rhombohedral CuGe64 (space group R-3m) by r²SCAN → density 5.29 g/cm³, energy above competing phases 32 meV/atom, cohesive energy 3.85 eV/atom, states at Fermi level 0.10 per eV per atom
tetragonal FeNb2O3 (space group P4/mmm) by GGA-PBEsol → shear modulus 127 GPa, Young's modulus 322 GPa
(001)-oriented orthorhombic LaDyO2Cl2 surface (space group Pmma) by r2SCAN+rVV10 (remark: 4f levels left out) → ionization energy 7.6 eV
cubic AgZnMn4Se8 (space group F-43m) by r²SCAN → volume 22 Å³/atom
GdIr3Sn2 (space group P6mm) by r²SCAN → bulk modulus 149 GPa
double perovskite Ba2ScTaO6 (space group Fm-3m), neutral O-site vacancy (V_O) by r²SCAN → change of the net moment by a vacancy 0.00 μB
orthorhombic MgZnSe2 (space group Pna21) by r2SCAN+rVV10 → density 4.24 g/cm³, energy above competing phases 24 meV/atom, cohesive energy 3.35 eV/atom
tetragonal Mg3CdSe4 (space group I-42m), As dopant on a Se site (As_Se) by the study of a defect (r2SCAN+rVV10, against HSE06's band edges) → defect's formation energy in mid-gap, under the growth that favours it 1.55 eV
SrGeN2 (space group Pbca), no spin by r²SCAN → formation energy -0.7 eV/atom
rhombohedral Mn3Ge2O(PO4)6 (space group R-3) by r2SCAN+U → net magnetic moment 0.0 μB/atom
(0001)-oriented Ti2AlC MAX phase surface (space group P63/mmc) by r²SCAN → surface energy 2.2 J/m2
triclinic Tb19As7Se18 (space group P1) by r2SCAN+rVV10 → formation energy -2.1 eV/atom